First-principles data

Σ5 (110)/(7-10)[001] asymmetric tilt grain boundary in diamond-cubic Si
functional: DFT-HSE06
remark: from thin grains and few k-points, so it can be tenths of an eV off
computed bandgap: 1.31 eV
highest occupied state energy referenced to the bulk valence-band maximum: -0.07 eV
lowest empty level relative to the bulk CBM: 0.12 eV